Calculated properties

ωB97M-V//ωB97X-D3(BJ) predicts that the gas-phase ion-pair formation e⁻ + ZnEt(iPr) → Zn(iPr)⁺ + C2H5⁻ + e⁻ (remark: not checked against measurements) has a 0 K thermochemical threshold energy of 9.74 eV.

r2SCAN+rVV10 with HSE06 band edges gives Na on Al's site in AlSb [F-43m] (remark: a further charge may be stable) a maximum stable charge state, q<sub>max</sub> of 0.00 e and a lower limit of the stable charge states of -2 e.

ωB97M-V//ωB97X-D3(BJ) gives the gas-phase dissociation WO(NMe2)⁻ → W(NMe2)⁻ + O (remark: not checked against measurements; a ground state's spin is unsure) a dissociation energy (T = 0 K) of 7.97 eV.

LAK on r2SCAN geometries predicts that a Zn atom (bonded to 5 O at 1.94 to 2.20 Å) in amorphous In-Ga-Zn oxide (In:Ga:Zn = 4:2:3) (defect-free, quenched sample 5) (remark: such values missed their lab check; a learned potential made the glass) has a ⁶⁷Zn quadrupolar coupling constant C_Q of -21.5 MHz.

DD-PBE0 on HSE06 geometries gives F on a lattice site (FC) in C (carbon) [Fd-3m, #227] (charge 0, spin 3/2, about C3v symmetry, nucleus: C with 4 C at 1.53 to 1.55 Å, 2.32 Å from the atom with the most spin, mean of 6 alike) (remark: a state with opposed spins is lower; not HSE06's ground state) an isotropic HFCC for ¹³C of 12.8 MHz, an axial component b of the carbon-13 hyperfine tensor (A∥ = a + 2b) of 1.49 MHz and a Voronoi atomic spin population ρ of 0.036 electrons.

r2SCAN meta-GGA predicts that H trapped at a vacancy of Si in Ni3Si [Pm-3m] (H next to 3 Ni) (remark: rough, from a coarse k-mesh) has a defect relaxation volume of -1.7 Å3.

HSE06-D3(BJ)//r2SCAN+rVV10 gives the reaction O-[C4H12NSi]* + Ti(NMe2)4 → O-Ti(NMe2)3* + [C4H12NSi]NMe2* (Ti(NMe2)4 = tetrakis(dimethylamido)titanium) at a full inhibitor layer of bis(dimethylamino)dimethylsilane (bound by SiMe2(NMe2)2 + H* → SiC4H12N* + C2H7N; 2.0 per nm²) on amorphous TiO2 with 4.1 OH per nm² (1.46 nm² cell) (remark: not checked against measurements; one patch of a glass that a learned potential made) a reaction energy to the adsorbed products, relative to the separated reactants of -0.41 eV.

HSE06-D3(BJ)//r2SCAN+rVV10 with a ωB97M-V cluster correction predicts that the reaction Ge2H6(g) → GeH3* + GeH3* (dissociative adsorption; GeH3 goes to the Sn atom and GeH3 to the Ge atom) at the two atoms of one dimer (bare Ge and bare Sn) on otherwise H-covered Ge(001)-2×1 (2.56 nm² cell) (remark: r2SCAN+rVV10 missed its lab check on barriers; a lower path may exist; other bonds change too; the product isn't quite the equation's) has a reverse activation energy of 1.32 eV.

a mean-field microkinetic model on r2SCAN+rVV10//rev-vdW-DF2 (worse than guessing on published processes) gives ruthenium deposition on Ru(0001) by thermal ALD cycles of a CpRu(CO)2(CH2CH3) dose, exposure to O<sub>3</sub> and a final H<sub>2</sub> step (doses: 10 Pa for 2 s then 100 Pa for 10 s then 100 Pa for 10 s, with 5 s purges) (remark: this model missed its lab check; the model has no sink for the precursor's carbon, so any that stays limits growth) a T<sub>min</sub> of the ALD window (scan range 50–400 °C) of 225 °C.

rev-vdW-DF2 gives IrCl3* + Si(CH3)3* → IrCl2* + SiCl(CH3)3* on Ir(111) (remark: this method puts whole depositions too far uphill; a bond is so stretched that an adsorbate may be little more than its pieces) a ΔE<sub>rxn</sub> (species adsorbed separately) of 0.40 eV.

RPBE//rev-vdW-DF2 gives NO* dissociation to N* and O* on the Si-terminated NiSi<sub>2</sub>(111) surface (remark: the surface itself rearranges) an activation barrier relative to the adsorbed reactant of 0.37 eV.

RPBE-D3//r2SCAN+rVV10 predicts that HBr adsorbed on GaN(0001), with NH2 on three in four of the top Ga atoms and NH3 on the rest (coverage 0.95 per nm², reacted: split into Br (unbound) and H (on N), 1 Br-H bond opened) (remark: not checked against measurements; the slab has an unscreened polarization field) has a reactive adsorption energy E<sub>ads</sub> vs. gas-phase adsorbate (more negative = stronger binding) of -1.25 eV.

scalar-relativistic r2SCAN predicts that the silicon–iron neutral-atom pair in isolation (lowest electronic state found, interaction energy divided by the bare nuclear Coulomb repulsion) (remark: not checked against measurements) has a screening function at r = 1.8 Å of -0.000537 and a screening function at r = 2 Å of -0.000977.

scalar-relativistic LDA gives the lithium–zirconium neutral-atom pair in isolation (zero of energy at infinitely separated atoms, lowest electronic state obtained) (remark: not checked against measurements) a two-body interaction energy at 2.4 Å separation of -1.244 eV.

PBEsol on HSE06 geometries predicts that a Sc interstitial (Sc<sub>i</sub>) in diamond cubic elemental silicon (charge 0, spin 3/2, about Td symmetry, nucleus: Si with 4 Si at 2.32 to 2.45 Å and 1 Sc at 2.51 Å, 2.51 Å from the atom with the most spin, mean of 4 alike) (remark: the ground state is unsure; sensitive to the k-mesh; the isotropic part lacks core polarization) has an A<sub>iso</sub>(²⁹Si) of -20.3 MHz and an anisotropic ²⁹Si hyperfine constant b (A∥ = a + 2b) of -0.53 MHz.

ωB97M-V//ωB97X-D3(BJ) gives gaseous AlMe2(tBu) (name: (tert-butyl)dimethylaluminium) (remark: not checked against measurements; the ion is at best metastable) an EA_ad of -0.02 eV and a vertical photodetachment energy of the anion of 0.68 eV.